DFT results

Within a collision-limit estimate on r²SCAN-D4//PBE0-D3(BJ), the gas-phase reaction SiF3(OiPr) → SiF3 + OiPr (remark: not checked against measurements) is found to have a log10 of an upper bound on the high-pressure rate constant in s⁻¹ at 200 °C of -35.9, a log10 of an upper bound on the high-pressure rate constant in s⁻¹ at 300 °C of -26.3 and a log10 of an upper bound on the high-pressure rate constant in s⁻¹ at 400 °C of -19.5.
Sb at the N position in beta-Si₃N₄ (charge -1, spin 1/2, on the N site with 3 Si at a mean 1.74 Å, about Cs symmetry, nucleus: Sb with 3 Si at 2.36 to 2.39 Å, part of the defect, 2.36 Å from the atom with the most spin) was studied in HSE06 (remark: this charge is never the stable one), where its f-orbital spin population in the atom's PAW sphere equals 0.001 electrons.
An Al-site vacancy in AlN (charge -1, spin 1, about Cs symmetry, nucleus: N with 4 Al at 1.89 to 1.93 Å, 2.88 Å from the atom with the most spin, mean of 3 alike) was studied in r²SCAN on HSE06 geometries, where its ¹⁴N quadrupole coupling constant e²qQ/h equals 0.11 MHz and its spin density integrated over the atom's Voronoi cell equals 0.037 electrons.
an unsupported 4-cation-layer (001) slab cleaved from ferroelectric o-HfO₂ (Pca21) (polar axis [001], substitutions of 2 F for one O, 2 per side per 26 Å², surfaces named by the polarization before relaxation) was studied in one-shot HSE06 on r²SCAN+rVV10 orbitals and geometries (remark: not checked against measurements; the film left that phase as it relaxed, and what it became depends on the search; rough, as the bare film leaves this phase), where its reaction energy relative to the bare film per O replaced by 2 F, consuming HF and releasing H₂O (negative if favorable) equals -2.400 eV.
Within HISS + one-dimensional multiphonon theory with HSE06 coupling, Li on Ga's site in wurtzite GaN [P63mc] (net spin 1 μB at charge -1 and 0 μB at charge -2) (remark: from an extrapolated curve; other routes probably dominate; such values missed their lab check badly, and real capture can be far faster) is found to have a direct multiphonon hole capture cross-section at 300 K, charge state -2 of 6.8e-18 cm².
Within r²SCAN+rVV10, single Zn atom on unsupported 1H-phase MoS₂ monolayer with one substitutional O at an upper-face S site (remark: this method missed its lab check) is found to have an E_ads at the most favorable site, referenced to the isolated atom, positive for binding of 0.40 eV, a transition-state energy for penetration relative to the free atom of 4.80 eV, a most favourable site energy per Zn atom relative to bulk Zn of 1.29 eV, a transition-state energy for passing through the sheet, relative to bulk Zn of 6.49 eV, a ΔE_min (ref. adatom on pristine sheet) of -0.20 eV and a ΔETS for passing through the sheet (ref. adatom on pristine sheet) of 4.99 eV.
Within transition-state theory on r²SCAN+rVV10 (no better than guessing on published processes), the initial uptake of dicarbonyl(cyclopentadienyl)cobalt after the inhibitor bis(dimethylamino)dimethylsilane (100 Pa; a full layer wherever it stays) on bare Ru(0001) against SiOCH (modelled by methylated amorphous SiO₂ with 2.8 Si-CH₃ and 1.4 OH per nm²) (gas-phase precursor at a pressure of 10 Pa) (remark: this method missed its lab check on sticking probabilities; first steps on ideal surfaces, not a film's selectivity; one patch of a glass that a learned potential made; the slab may have a lower form; this approach missed its lab check on selectivity; uptake on Ru(0001) is rough) is found to have an orders of magnitude by which uptake on Ru(0001) is faster than on SiOCH at 150 °C of 16.4, an orders of magnitude by which uptake on Ru(0001) is faster than on SiOCH at 250 °C of 13.2 and an orders of magnitude by which uptake on Ru(0001) is faster than on SiOCH at 350 °C of 11.1.
Within transition-state theory on ωB97M-V//r²SCAN+rVV10, the reaction O-H* + MoOCl4 → O-MoOCl3* + HCl at a full inhibitor layer of ethanol (bound by EtOH + OH* → C2H5O* + H2O; 3.4 per nm²), less one molecule per cell, on non-crystalline SiO₂ with 4.1 surface OH groups per square nanometer (in-plane cell area 1.45 nm², pressure of the gas 10 Pa) (remark: not checked against measurements; an unconfirmed saddle; one patch of a glass that a learned potential made; the separated products may be too high; the slab has a lower form; with estimated vibrations) is found to have a log10(r_net / s⁻¹) per site at 250 °C, competing reactions neglected of -0.4, a log10(r_net / s⁻¹) per site at 400 °C, competing reactions neglected of -0.6 and a log10(r_net / s⁻¹) per site at 550 °C, competing reactions neglected of -0.6.
an isolated pair of neutral Li and Rh atoms (lowest electronic state found) was studied in scalar-relativistic r²SCAN, where its highest occupied one-electron energy level at an internuclear separation of 0.1 Å equals -5.38 eV, its highest occupied one-electron energy level at an internuclear separation of 0.125 Å equals -5.41 eV, its highest occupied one-electron energy level at an internuclear separation of 0.15 Å equals -5.44 eV, its highest occupied one-electron energy level at an internuclear separation of 0.2 Å equals -5.49 eV, its highest occupied one-electron energy level at an internuclear separation of 0.25 Å equals -5.49 eV and its highest occupied one-electron energy level at an internuclear separation of 0.3 Å equals -5.48 eV.
the halfway point of 1/6[112̄] slip on the (111) plane in random fcc Ir₀.₈₃₃Ru₀.₁₆₇ (no solute redistribution) was studied in r²SCAN (remark: not checked against measurements), where its γ-surface energy equals 749 mJ/m².
Within PBEsol ΔSCF on r²SCAN+rVV10 geometries, a surface O atom (bonded to H and 2 Al, and to Al of the adsorbate; donating 2 H bonds to O; 0.1 Å above the adsorbate-free surface's top heavy atom) beside intact adsorbed AlHMe2 on surface-hydroxylated (0001) α-Al₂O₃ (areal density of bridging OH = 15.3 nm⁻²) (at a coverage of 0.73/nm²) (remark: its lab check passed, but had no case like this) is found to have an O 1s core ionization energy (relative to the vacuum level of the surface with no adsorbate, calibrated using one experimental peak) of 536.43 eV and an oxygen 1s core-electron binding energy shift (ΔCEBE) from the same level in the substrate of 2.09 eV.
Within r²SCAN-D4/SMD//B3LYP-D4 with no outer waters, the aqueous conversion of [Ni(SO4)(OH)(H2O)4]⁻ (octahedral, triplet, ligand bound by 1 sulfuryl O) to [Ni(SO4)(OH)(H2O)3]⁻ (square pyramidal, triplet, ligand bound by 1 sulfuryl O) (balanced by liquid water; ligand, in any protonation state: sulfate) (remark: not checked against measurements) is found to have a change in standard Gibbs free energy at 25 °C of 11.3 kJ/mol.